Calculated properties

formula & symmetry & system & functional & remark & PL band maximum ħω_max for radiative capture of a VBM hole in charge state 0 [eV] \\
\hline
α-vanadium pentoxide & - & Mo substitutional on vanadium & r2SCAN+rVV10 with HSE06 band edges & further charges may be stable & 2.21 \\
stannite Cu$_{2}$HgSiTe$_{4}$ & I$\bar{4}$2m & P substitutional on Si & HSE06 & - & 0.40 \\